Calculated properties

* ordered PbS0.5Se0.5 [R-3m], +1.5% biaxial strain in the (0001) plane ({111} of the parent cubic lattice): DFT (PBEsol) a 4.308 Å
* PdAsSe [P213], (110) facet, 4.3 Å slab: r2SCAN meta-GGA VBM depth below vacuum 5.07 eV
* ordered Hf0.5Zr0.5SiO4 [I-4m2], neutral V_O defect (site 2 of 2), periodic cell with 36 atoms: HSE06@PBE theoretical largest E_g near the Fermi energy 3.990 eV, theoretical energy gap between occupied and unoccupied states 3.990 eV
* SbNbTe4 [Pmn21], freestanding sheet, 2-layer stack: DFT (PBEsol) WF 4.43 eV
* ZrPtGe2 [Pmn21], (100) surface, 8.2 Å film: DFT (PBE) WF 4.09 eV
* Fe2P-type Pt2Ge [P-62m]: r2SCAN meta-GGA density of electronic states g(E) within roughly 0.4 eV on either side of the Fermi level 0.220 states/eV per atom
* MgSnO2 [P4/nmm], (100) facet, 9.3 Å slab: DFT (PBE) electron affinity χ 3.69 eV
* PbHfNP [R3m], sheet, 1 layer: DFT (PBEsol) (remark: doubtful) WF 4.86 eV
* Si2GeSn [R3m]: HSE06 hybrid DFT theoretical min. direct gap 0.565 eV
* CsCl-type RuSi [Pm-3m], (110) surface, 8.2 Å film: r2SCAN meta-GGA surface energy per unit area 1.74 J m-2
* GaAlP2 [P-4m2], (100) surface, 9.7 Å film: PBEsol+D3 electron affinity χ 4.59 eV
* MgZnSi2N4 [P21]: r2SCAN meta-GGA (remark: doubtful: it includes the strain energy of another functional's geometry) formation enthalpy -1.16 eV per atom
* antiperovskite InTi3C [Pm-3m], Mg_In defect, Mg doping level: 25%: DFT (PBE) density of electronic states g(E) within roughly 0.4 eV on either side of the Fermi level 0.700 states/eV per atom
* MoTaS4 [P-6m2], Sb_Mo defect, 1 of 4 replaced: DFT-LDA (remark: doubtful) density of electronic states g(E) within roughly 0.4 eV on either side of the Fermi level 0.462 states/eV per atom
* AlIn3Ga2As6 [P1]: HSE06+D3(BJ) theoretical E_g 1.08 eV
* zinc blende boron antimonide: RPBE average volume per atom 19.1 A^3/atom